Within r2SCAN, Cu₁₃Co₂ [C2/m] is found to have an avg. NN distance at the Cu site (8 neighbors) of 2.531 Å.